Simulation summary

Compound & Symmetry & Case & Theory & Result \\
\hline
francium dysprosium telluride (FrDyTe$_4$) & P4/nbm, tetragonal & - & r2SCAN+rVV10 & distance to the next valence band 0.77 eV \\
Mo12Al3Si & Pmmm & - & r2SCAN meta-GGA & volume 15 Å³/atom \\
RbPo & Pbam, orthorhombic & - & HSE06 hybrid DFT & calculated least direct gap 1.28 eV; calculated band gap with spin-orbit coupling 0.88 eV; calculated least direct gap with spin-orbit coupling 0.95 eV \\
intermetallic LaPt$_4$Zn & Cmmm, orthorhombic & - & r2SCAN meta-GGA & interband ε2 (0.5 eV) 16; interband ε2 (0.75 eV) 38; interband ε2 (1 eV) 35; interband ε2 (1.25 eV) 28; interband ε2 (1.5 eV) 24; interband ε2 (2 eV) 21 \\
intermetallic BaPt$_2$In$_2$ & I4/mmm, tetragonal & - & r2SCAN meta-GGA & mean Bader charge (Ba) 1.36 e; mean Bader charge (Pt) -1.08 e; mean Bader charge (In) 0.39 e \\
SrBi2SnO6 & R3 & 119Sn Mössbauer spectrum & r2SCAN meta-GGA & isomer shift against CaSnO3 or SnO2 (Sn) 0.26 mm/s; quadrupole splitting (Sn) -0.26 mm/s; field gradient Vzz (Sn) 3.18 ×10²¹ V/m²; field gradient's asymmetry (Sn) 0.00 \\
Pb2ZrTiO6 & I4mm & - & r2SCAN meta-GGA & mean Bader charge (Pb) 1.41 e; mean Bader charge (Zr) 2.62 e; mean Bader charge (Ti) 2.34 e; mean Bader charge (O) -1.29 e \\
C13H15FO2 & P-1 & - & r2SCAN+rVV10 & electrons per atom (filled shells, F 2p) 5.3; band centre from the valence band top (filled shells, F 2p) -5.43 eV \\
Sc2CoZn3 & R-3m & - & r2SCAN meta-GGA & unscreened plasma energy of free electrons 4.43 eV; least unscreened plasma energy over polarisations 3.75 eV; lowest plasmon 13.68 eV; plasmonic quality −ε1/ε2 at 633 nm 0.43; sunlight absorbed by an opaque piece 39 %; daylight through a 10 nm film 29 % \\
Pr2MgIrO6 & P21/c & - & r2SCAN meta-GGA & mean Bader basin volume (Pr) 16.4 Å³; mean Bader basin volume (Mg) 4.4 Å³; mean Bader basin volume (Ir) 11.9 Å³; mean Bader basin volume (O) 12.3 Å³ \\
AgAl(SeO$_4$)$_2$ & P$\bar{3}$, trigonal & - & r2SCAN meta-GGA & calculated band gap 3.1 eV \\
yttrium palladium silicide (YPd$_7$Si$_2$) & I4/mmm, tetragonal & - & r2SCAN meta-GGA & states at the Fermi level 0.26 per eV per atom \\
intermetallic Cs$_3$In$_5$Ga$_4$ & I$\bar{4}$m2, tetragonal & - & HSE06 hybrid DFT & calculated least direct gap 0.66 eV; calculated band gap with spin-orbit coupling 0.46 eV \\
Sc3IrAu2 & P4/mmm & - & r2SCAN meta-GGA & resistivity times mean free path along worst axis 16.8 ×10⁻¹⁶ Ω m² \\
C$_{14}$H$_{13}$N$_5$OZn & P$\bar{1}$, triclinic & - & r2SCAN+rVV10 & shear modulus 5.2 GPa; Young's modulus 13.8 GPa; Poisson ratio 0.34; density 1.72 g/cm³; hydrostatic bulk modulus 14.2 GPa; universal anisotropy index 2.9 \\
C2H9AsN4O4S & P-1 & - & r2SCAN+rVV10 & energy above hull 94 meV/atom; cohesive energy 4.09 eV/atom; density 2.02 g/cm³ \\